Sr$_{2}$PdNi$_{3}$As$_{4}$ (space group P$\bar{4}$m2) was studied in MACE-MPA-0 (machine-learned potential), where its E$_{form}$ equals -0.7 eV per atom.
a MgScNi(10$\bar{1}$0) slab (space group P$\bar{6}$2m) (6.1 Å thin film) was studied in LDA (remark: doubtful: it includes the strain energy of another functional's geometry), where its surface formation energy equals 1.4 J/m^2.
Within PBEsol, an ordered Ta$_{2}$W$_{0.5}$Mo$_{0.5}$(110) slab (space group P4/mmm) (9.1 Å thin film) is found to have a surface formation energy of 2.8 J/m^2.
Within r2SCAN, Ba2Cu2TeSe2 (space group P-1) is found to have a conduction-band effective mass of 0.54 m_0.
Within HSEsol, Hf$_{2}$Si (space group P$\bar{6}$2m) is found to have a DOS near E$_{F}$ (about ±0.2 eV) of 0.292 states/eV per atom.
Ag$_{9}$Cu (space group P4/m) was studied in rev-vdW-DF2 (remark: doubtful: the k-mesh, or the interpolation on it, may be too coarse), where its DOS near E$_{F}$ (about ±0.2 eV) equals 0.267 states/eV per atom.
Within PBEsol, NbMnPd$_{14}$ (space group P4/mmm) is found to have a DOS near E$_{F}$ (about ±0.4 eV) of 1.045 states/eV per atom, a spin polarisation of the electronic states near the Fermi level of 0.75 % and a largest local magnetic moment (spin contribution) of 3.850 Bohr magnetons.
Y$_{5}$Ag$_{2}$In (space group I4/mcm) was studied in HSE03, where its DOS near E$_{F}$ (about ±0.4 eV) equals 1.011 states/eV per atom.